Calculated properties

Compound	Space group	Case	Functional	Remark	Emission width at 300 K (electron capture at charge 0) [eV]
ferroelectric TaLiO3	R3c	lithium vacancy defect	r²SCAN with HSE06 band edges	further charges may be stable	0.74